Compound, Theory, Surface energy [J/m²], Clearing potential [eV], Distance to a phase boundary [eV], Segregation energy [eV]
Ge in Si(001) at −1.5% strain under H at Δμ = −0.08 eV, r²SCAN, 0.353, -1.05, 0.062, -0.0166